DFT-PBEsol predicts that substitutional platinum on the iridium site in A15 Mo3Ir (Pt doping level: 25%) has an average DOS within approximately ±0.4 eV of the Fermi level of 1.053 states/eV per atom.

DFT-PBEsol gives WMo3N4 (P-3m1) an average DOS within approximately ±0.4 eV of the Fermi level of 0.413 states/eV per atom.

DFT (r2SCAN) gives a neutral Mo vacancy in TaWMoN3 (R3) (24-atom cell) an average DOS within approximately ±0.4 eV of the Fermi level of 0.251 states/eV per atom.

rev-vdW-DF2 gives Ta substituting for Nb in NbWTe4 (P-6m2) (25% Ta) (remark: doubtful: the cells may differ in a second way, such as a distortion that only some of them made, so their differences needn't come from the stated change) an average DOS within approximately ±0.4 eV of the Fermi level of 0.453 states/eV per atom.

PW91 predicts that SiSn (R3m) (remark: doubtful) has an average DOS within approximately ±0.4 eV of the Fermi level of 0.114 states/eV per atom.

DFT (LDA) predicts that a neutral missing aluminum atom in Zr2AlC MAX phase (32 atoms/cell) has an average DOS within approximately ±0.4 eV of the Fermi level of 0.471 states/eV per atom.

DFT-PBEsol predicts that substitutional phosphorus on the carbon site in trigonal HfNbC2 (P3m1, #156) (1/18 substitution) has an average DOS within approximately ±0.4 eV of the Fermi level of 0.363 states/eV per atom.

BLYP predicts that α-chromium metal (remark: doubtful) has an average DOS within approximately ±0.4 eV of the Fermi level of 0.807 states/eV per atom.

DFT-PBEsol gives Al substituting for Si (12-fold site) in TiSi2 (C2/c) (1 in 20) an average DOS within approximately ±0.4 eV of the Fermi level of 0.272 states/eV per atom.

rVV10 gives I substituting for Se (site 2 of 4) in NbW3Se8 (P-6m2) (1 in 24) an average DOS within approximately ±0.4 eV of the Fermi level of 0.298 states/eV per atom.

DFT (r2SCAN) predicts that a neutral missing nickel atom (site 2 of 2) in orthorhombic CoNi3Si8 (Cmmm, #65) (24 atoms/cell) has an average DOS within approximately ±0.4 eV of the Fermi level of 0.217 states/eV per atom.

DFT-PBE predicts that a neutral missing carbon atom in rhombohedral ordered Ta0.5Nb0.5C (R-3m, #166) (28 atoms/cell) has an average DOS within approximately ±0.4 eV of the Fermi level of 0.355 states/eV per atom.

DFT (r2SCAN) predicts that orthorhombic PtGe2 (platinum digermanide) (Pnnm, #58) (with +1% equibiaxial strain applied parallel to (100)) has an average DOS within approximately ±0.4 eV of the Fermi level of 0.378 states/eV per atom.

DFT-PBE gives cubic Ti4Co7Ge6 (Im-3m, #229) an average DOS within approximately ±0.4 eV of the Fermi level of 0.611 states/eV per atom.

rev-vdW-DF2 predicts that Br substituting for Te in PtTe (R-3m) (1 in 14) has an average DOS within approximately ±0.4 eV of the Fermi level of 0.462 states/eV per atom.

rev-vdW-DF2 gives Br substituting for Se in NbWSe2Te2 (P-6m2) (1 in 8) an average DOS within approximately ±0.4 eV of the Fermi level of 0.600 states/eV per atom.

DFT (r2SCAN) gives TaNbMoP3 (Amm2) an average DOS within approximately ±0.4 eV of the Fermi level of 0.345 states/eV per atom.

r²SCAN+D3(BJ) gives I substituting for Te in HfZrSe2Te2 (P2/m) (1 in 8) an average DOS within approximately ±0.4 eV of the Fermi level of 0.279 states/eV per atom.

DFT (r2SCAN) predicts that trigonal LiYHfZr (P3m1, #156) has an average DOS within approximately ±0.4 eV of the Fermi level of 1.027 states/eV per atom.

DFT (LDA) gives hexagonal ordered Al3Si0.5Ge0.5 (P-6m2, #187) an average DOS within approximately ±0.4 eV of the Fermi level of 0.435 states/eV per atom, a maximum zone-centre vibrational frequency of the computational cell of 331.7 cm-1 and a mixing energy relative to Al3Ge and Al3Si in the P63/mmc structure of 2.786 meV/atom.

DFT-PBEsol predicts that triclinic SnSi2CGe2 (P1, #1) has an average DOS within approximately ±0.4 eV of the Fermi level of 0.187 states/eV per atom.

vdW-DF-C09 predicts that a neutral missing selenium atom in pyrite-type palladium diselenide (24 atoms/cell) has an average DOS within approximately ±0.4 eV of the Fermi level of 0.579 states/eV per atom.

GFN1-xTB (tight binding) gives substitutional boron on the germanium site in cubic Si4Ge3C (P-43m, #215) (1/12 substitution) an average DOS within approximately ±0.4 eV of the Fermi level of 0.226 states/eV per atom.

DFT (r2SCAN) predicts that tetragonal ThCr4Al8 (I4/mmm, #139) has an average DOS within approximately ±0.4 eV of the Fermi level of 0.562 states/eV per atom, an electron spin polarization in an energy window around EF of -13.21 % and a highest spin magnetic moment among all atomic sites of 1.143 μ_B.

DFT (LDA) predicts that neutral antisite gold on the indium sublattice in rhombohedral AuInO2 (R-3m, #166) (28 atoms/cell) has an average DOS within approximately ±0.4 eV of the Fermi level of 0.290 states/eV per atom.

DFT (r2SCAN) predicts that a neutral native sulfur interstitial in cubic FeCr2S4 (iron thiochromite) (Fd-3m, #227) (28 atoms/cell) has an average DOS within approximately ±0.4 eV of the Fermi level of 0.374 states/eV per atom, an electron spin polarization in an energy window around EF of 57.77 % and a highest spin magnetic moment among all atomic sites of 3.009 μ_B.

DFT-PBEsol gives a neutral missing oxygen atom in rock-salt europium(II) oxide (32 atoms/cell) (remark: doubtful) an average DOS within approximately ±0.4 eV of the Fermi level of 0.926 states/eV per atom and an electron spin polarization in an energy window around EF of 73.21 %.

DFT (r2SCAN) gives Mo substituting for Hf in HfZr3C4 (Cmmm) (under -2.4% of biaxial strain in the (110) plane, 1 in 4) an average DOS within approximately ±0.4 eV of the Fermi level of 0.201 states/eV per atom.

DFT (r2SCAN) gives substitutional antimony on the germanium site in tetragonal ThNi2Ge2 (I4/mmm, #139) (+0.75% biaxial strain in the (001) plane (indexed on the ordered cell), 1 in 10) an average DOS within approximately ±0.4 eV of the Fermi level of 0.548 states/eV per atom.

DFT (r2SCAN) predicts that the (100) surface of PtPdGe2 (Pmn21) (5.5 Å film) has an average DOS within approximately ±0.4 eV of the Fermi level of 0.459 states/eV per atom.

DFT (r2SCAN) predicts that In substituting for Zn in CsCl-type LaZn (Pm-3m) (1 in 16) has an average DOS within approximately ±0.4 eV of the Fermi level of 0.928 states/eV per atom.

DFT-PBEsol gives substitutional silicon on the aluminum site in hexagonal Sc2Al (P63/mmc, #194) (1/12 substitution) an average DOS within approximately ±0.4 eV of the Fermi level of 1.129 states/eV per atom.